DFT results

## amorphous In-Zn oxide (In:Zn = 1:2), metal atom (of those within 4 Å) whose 1s level changes most at interstitial H (charge +1)
LAK on r²SCAN geometries results
remark: such values missed their lab check, which had only other elements; a learned potential made the glass; some sites include a lasting rearrangement of the glass
mean absolute ¹¹⁵In NQCC (C_Q) for 6 sites occupied by In: 204 MHz
¹¹⁵In C_Q magnitude (min. of 6 In sites): 119 MHz
max abs(C_Q) for ¹¹⁵In over 6 sites where that atom is In: 285 MHz
SD (1σ) of abs(C_Q) for ¹¹⁵In over 6 In sites: 69 MHz